Computed values

[hybrid DFT (HSE06)] IGZO (InGaZnO4) in P2/m, No. 10, vacancy–Sn complex (V_Zn–Sn_Ga), Ga and Zn ordered in rows, charge 0, spin 1/2, about C1 symmetry, nucleus: Zn with 4 O at 1.96 to 2.01 Å, 4.4 Å from the atom with the most spin (remark: this charge is never the stable one; the isotropic part lacks core polarization): ⁶⁷Zn A-tensor principal value closest to zero = -1.74 MHz, ⁶⁷Zn HFC tensor eigenvalue of intermediate magnitude = -2.55 MHz, ⁶⁷Zn principal hyperfine coupling constant (largest in magnitude) = -3.13 MHz
[hybrid DFT (HSE06)] wurtzite ZnO in P63mc, Mg on Zn's site next to a vacancy of Zn, charge 0, spin 1, about C1 symmetry, nucleus: Zn with 4 O at 1.94 to 2.01 Å, 2.01 Å from the atom with the most spin (remark: the isotropic part lacks core polarization): ⁶⁷Zn A-tensor principal value closest to zero = -8.39 MHz, ⁶⁷Zn HFC tensor eigenvalue of intermediate magnitude = -8.87 MHz, ⁶⁷Zn principal hyperfine coupling constant (largest in magnitude) = -11.4 MHz
[hybrid DFT (HSE06)] diamond cubic Si in Fd-3m, Zn on Si's site next to interstitial F, charge +1, spin 1, about Cs symmetry, nucleus: Zn with 1 F at 2.09 Å and 3 Si at 2.42 to 2.44 Å, part of the defect, 2.44 Å from the atom with the most spin (remark: the ground state is unsure; not fully relaxed; sensitive to the k-mesh; the isotropic part lacks core polarization): ⁶⁷Zn A-tensor principal value closest to zero = -32.8 MHz, ⁶⁷Zn HFC tensor eigenvalue of intermediate magnitude = -33.1 MHz, ⁶⁷Zn principal hyperfine coupling constant (largest in magnitude) = -51.8 MHz